Compound; Symmetry; Case; Theory; Remark; Formation energy above that of the most favorable F site, at the Ru-rich extreme where the formation energy of a native defect falls to zero [eV]; Formation energy above that of the most favorable F site, at the Si-rich extreme where the formation energy of a native defect falls to zero [eV]; Formation energy relative to the most stable F site, at the midpoint of the chemical potential range [eV]
RuSi; Pm-3m; F on Ru's site; DFT (PBEsol); not checked against measurements; 1.35; 0.00; 0.00